nickel monosilicide (space group Pnma), random substitution of nickel by platinum, defect-to-lattice-site ratio 12.0:100, corresponding to 24% of the nickel positions by LDA on PBEsol geometries -> electronic density of states at the Fermi energy, N(E_F) 0.28 states/(eV atom)